Computed values

r2SCAN+D3(BJ) run on Pt₂S₂SeTe (P3m1), point defect As_Te (site 2 of 2), sublattice concentration 1/6 finished: ΔE_sub = -0.12 eV
SevenNet-0 (machine-learned potential) run on ScCu₂Al₃ (P6/mmm), neutral point defect V_Cu, relative to the pure elements, supercell of 36 atoms finished: E_form = 0.85 eV
PET-OMAD-S (machine-learned potential) run on Bi₅As₃Se₁₂ (Pm) (remark: doubtful: it relaxed to a cell whose proportions differ from the given one's by over 8%) finished: enthalpy of formation = -0.24 eV per atom
GGA-PBEsol run on MnFe₄Co (P3m1), (112̄0) surface plane, film thickness 6.1 Å (remark: doubtful) finished: E_surf = 3.37 J m⁻²
GGA-PBEsol run on Ag₃Al₄ (R3̄m), (0001) surface plane, film thickness 15.2 Å finished: E_surf = 1.06 J m⁻²
HSE06 run on Cs₂KI₃ (P3̄m1), (101̄0) surface plane, film thickness 13.6 Å finished: ionization potential = 5.96 eV
r²SCAN run on W₂Si (I4/mcm), point defect Sn_Si, sublattice concentration 1/8 finished: ΔE_sub = 4.26 eV
GGA-PBEsol run on Sr₆PtNi (P3̄1c), point defect Pd_Pt, sublattice concentration 1/4 finished: mean density of states in a window of roughly ±0.4 eV centred on EF = 0.644 states/eV per atom
r²SCAN run on Cu₂InAlS₃Te (P1) finished: mean atomic volume = 21.8 A^3/atom
r²SCAN run on KZrSe₂F (P2₁/m), (010) surface plane, film thickness 5.7 Å finished: calculated electronic band gap = 1.01 eV
WC run on ZnInSn (F4̄3m) (remark: doubtful: it includes the strain energy of another functional's geometry) finished: enthalpy of formation = 0.05 eV per atom
vdW-DF2 run on YTi2Pd9 (P4/mmm), Cu substituting for Pd (site 4 of 4), 1 in 18 finished: mean density of states in a window of roughly ±0.4 eV centred on EF = 0.479 states/eV per atom
r2SCAN+rVV10 run on KFeMo₂O₈ (P3̄m1), (101̄0) surface plane, film thickness 14.8 Å finished: EA = 4.89 eV
MACE-MPA-0 (machine-learned potential) run on BeH₂O₂ (P2₁2₁2₁), point defect As_O (site 2 of 2), sublattice concentration 1/16 finished: ΔE_sub = 6.80 eV
MACE-MPA-0 (machine-learned potential) run on Ta₆Nb₆Pd₃Pt (R3) finished: incompressibility = 195 GPa
HSE12 run on BaPdGa (P2₁3), (110) surface plane, film thickness 9.6 Å finished: workfunction = 2.22 eV